At the r²SCAN level, InGa3BP5 (R3m) shows a hole mass (harmonic mean over directions) of 0.279 m_e. At the mBEEF level, WPb$_3$S$_4$Se$_4$ (#160) (remark: doubtful: it includes the strain energy of another functional's geometry) shows an energy of formation of -0.28 eV/atom. According to rMS-RPBEl, HfMoCo2Si4 (Pmmm) has a density of states within about 0.2 eV of the Fermi level of 0.510 states/eV per atom. At the TASK level, ordered CdTe$_{0.75}$Se$_{0.25}$ (#215) (biaxially strained by +1.6% in the (001) plane, cell otherwise fixed) shows a computed band gap of 1.69 eV.